DFT results

The (101) surface of Ag2Cu7 in I4/mmm (10.9 Å film) was studied in HSE06, where its density of states within about 0.2 eV of the Fermi level equals 0.223 states/eV per atom.

Ti<sub>2</sub>NiAu(110) surface in #99 (8.9 Å thin film) was studied in r²SCAN, where its density of states within about 0.2 eV of the Fermi level equals 0.719 states/eV per atom.

Within HSE06, SnGeTe<sub>3</sub>(010) surface in #46 (18.9 Å thin film) (remark: doubtful) is found to have a density of states within about 0.2 eV of the Fermi level of 0.148 states/eV per atom.

Within HISS+SOC, ScHfIrPd(110) surface in #216 (11.5 Å thin film) is found to have a density of states within about 0.2 eV of the Fermi level of 0.450 states/eV per atom.